{"compound": "Nb4GeC2Sb", "space_group": "P-6m2", "method": "DFT (PBEsol)", "lowest q = 0 optical phonon frequency ν_opt (minus sign if imaginary) [cm^-1]": 90.67, "phonon-limited in-plane resistivity ρab at room temperature [μΩ-cm]": 24.01, "phonon-limited resistivity along the c axis at room temperature [μΩ-cm]": 26.80, "electron-phonon coupling constant λ": 0.543, "electron mean free path at room temperature [nm]": 5.132}
{"compound": "BaRh2As", "space_group": "R-3m", "system": "on the lattice of BaRh2Sb", "method": "HSE06 hybrid DFT", "lowest q = 0 optical phonon frequency ν_opt (minus sign if imaginary) [cm^-1]": 40.23}
{"compound": "CoNi3Cu2Sn2", "space_group": "Fmmm", "system": "at 1.5 GPa", "method": "DFT (PBEsol)", "lowest q = 0 optical phonon frequency ν_opt (minus sign if imaginary) [cm^-1]": 74.91}
{"compound": "L12 FePt3", "space_group": "Pm-3m", "system": "uniaxial [110] strain of -1.5%", "method": "DFT (PBEsol)", "remark": "not the ground state", "lowest q = 0 optical phonon frequency ν_opt (minus sign if imaginary) [cm^-1]": 106.7}
{"compound": "AlGa2As2Sb", "space_group": "P3m1", "method": "r2SCAN meta-GGA", "lowest q = 0 optical phonon frequency ν_opt (minus sign if imaginary) [cm^-1]": 51.89, "mean κ_lat (T = 300 K) [W/m-K]": 26.09, "κL perpendicular to c at room temperature [W/m-K]": 27.61, "lattice contribution to the c-axis thermal conductivity at room temperature [W/m-K]": 23.04, "orientation-averaged phonon thermal conductivity at room temperature for isotopically pure material [W/m-K]": 26.65}
{"compound": "Cu2AuIn2", "space_group": "P3m1", "method": "DFT (PBEsol)", "lowest q = 0 optical phonon frequency ν_opt (minus sign if imaginary) [cm^-1]": 61.48, "phonon-limited in-plane resistivity ρab at room temperature [μΩ-cm]": 6.774, "phonon-limited resistivity along the c axis at room temperature [μΩ-cm]": 11.18, "electron-phonon coupling constant λ": 0.309, "electron mean free path at room temperature [nm]": 15.52}
{"compound": "ordered Na0.8Li0.2I", "space_group": "Immm", "method": "HSE06 hybrid DFT", "remark": "doubtful: two programs disagree under PBEsol", "lowest q = 0 optical phonon frequency ν_opt (minus sign if imaginary) [cm^-1]": -92.98}
{"compound": "ordered Hg0.4Zn0.6S0.6Te0.4", "space_group": "R3m", "method": "r2SCAN meta-GGA", "lowest q = 0 optical phonon frequency ν_opt (minus sign if imaginary) [cm^-1]": 16.87}